bare Ir(111), reaction aniline → C6H6N* + H* (by C-H scission), 1.02 nm² cell
functional: r²SCAN+rVV10
transition-state Bader charge of the reacting Ir atom: 0.06 e
transition-state Bader charge of the reacting C atom: -0.16 e
transition-state Bader charge of the reacting H atom: 0.03 e